With LDA, we obtain for MgCdTe<sub>2</sub> [P4/mmm] (remark: doubtful: it includes the strain energy of another functional's geometry) a mixing enthalpy with respect to Fm-3m CdTe and Fm-3m MgTe of 9.192 meV per atom.